r2SCAN run on LaRh2(10-10) surface [P63/mmc], 4.6 Å film finished: density of states N(E) averaged over approximately EF ± 0.2 eV = 1.261 states/eV per atom
r²SCAN+SOC run on SrMgAu2Ga2 [P-3m1] finished: density of states N(E) averaged over approximately EF ± 0.2 eV = 0.336 states/eV per atom
r2SCAN run on YScAg4 [Cmmm], (100) surface, 5.1 Å film finished: density of states N(E) averaged over approximately EF ± 0.2 eV = 0.893 states/eV per atom
r2SCAN run on HfTiNbN3(11-20) surface [P3m1], 4.6 Å film finished: density of states N(E) averaged over approximately EF ± 0.2 eV = 0.549 states/eV per atom
MS-B86bl run on ZrMoSi(001) surface [Pnma], 16.3 Å film finished: density of states N(E) averaged over approximately EF ± 0.2 eV = 0.545 states/eV per atom
HSE06 run on Ta2RuSi2(001) surface [C2/m], 7.9 Å film finished: density of states N(E) averaged over approximately EF ± 0.2 eV = 0.656 states/eV per atom
r2SCAN run on Mg3ZrPt2(110) surface [Pmc21], 11.2 Å film finished: density of states N(E) averaged over approximately EF ± 0.2 eV = 0.558 states/eV per atom
LDA run on VNi2Ga [I4/mmm] finished: density of states N(E) averaged over approximately EF ± 0.2 eV = 0.924 states/eV per atom, ⟨vF⟩ = 2.029 10⁵ m/s
WC run on V3Al(010) surface [Cmmm], 6.4 Å film finished: density of states N(E) averaged over approximately EF ± 0.2 eV = 1.060 states/eV per atom
r²SCAN+SOC run on TaSn2(0001) surface [P6222], 4.9 Å film finished: density of states N(E) averaged over approximately EF ± 0.2 eV = 0.740 states/eV per atom
HISS run on Au6In2Sn(100) surface [C2/m], 6.5 Å film finished: density of states N(E) averaged over approximately EF ± 0.2 eV = 0.317 states/eV per atom
HSE06 run on Ta4Al5(100) surface [I4/mmm], 8.8 Å film finished: density of states N(E) averaged over approximately EF ± 0.2 eV = 0.432 states/eV per atom
r2SCAN run on Pd3AuZn [C2/c] finished: density of states N(E) averaged over approximately EF ± 0.2 eV = 0.424 states/eV per atom
AM05 run on LaYCu2Si2 [P-3m1], (11-20) surface, 6.2 Å film (remark: doubtful: the cells may differ in a second way, such as a distortion that only some of them made, so their differences needn't come from the stated change) finished: density of states N(E) averaged over approximately EF ± 0.2 eV = 0.840 states/eV per atom
PBEsol run on AgS2 [Pa-3], (001) surface, 6.1 Å film finished: density of states N(E) averaged over approximately EF ± 0.2 eV = 0.761 states/eV per atom
PBEsol run on Sm2CN2O2 [P-3m1] finished: density of states N(E) averaged over approximately EF ± 0.2 eV = 1.852 states/eV per atom, spin polarization P close to the Fermi level = 100 %, highest spin magnetic moment among all atomic sites = 4.952 μB
rev-vdW-DF2 run on Ba4AgIn(101) surface [P4/mmm], 15.9 Å film finished: density of states N(E) averaged over approximately EF ± 0.2 eV = 1.103 states/eV per atom
optB88-vdW run on Hf5ZrRu6(010) surface [Cmmm], 13.6 Å film finished: density of states N(E) averaged over approximately EF ± 0.2 eV = 0.537 states/eV per atom
r²SCAN+rVV10 run on Ti2Au(001) surface [I4/mmm], 16.7 Å film finished: density of states N(E) averaged over approximately EF ± 0.2 eV = 1.146 states/eV per atom
LDA run on Mg2ScSn3 [Cmmm] finished: density of states N(E) averaged over approximately EF ± 0.2 eV = 0.447 states/eV per atom
PBEsol run on SrPdAl3(100) surface [I4mm], 6.5 Å film (remark: doubtful) finished: density of states N(E) averaged over approximately EF ± 0.2 eV = 0.502 states/eV per atom
optB88-vdW run on Ni6SnTe2(100) surface [I4mm], 5.6 Å film finished: density of states N(E) averaged over approximately EF ± 0.2 eV = 0.865 states/eV per atom
HSE06 run on Ti5Ru6Al(001) surface [Immm], 6.4 Å film finished: density of states N(E) averaged over approximately EF ± 0.2 eV = 0.422 states/eV per atom
optB88-vdW run on Ir5Co4 [I4/mmm], (100) surface, 7.8 Å film (remark: not the ground state) finished: density of states N(E) averaged over approximately EF ± 0.2 eV = 1.518 states/eV per atom, spin polarization P close to the Fermi level = -7.40 %, highest spin magnetic moment among all atomic sites = 1.827 μB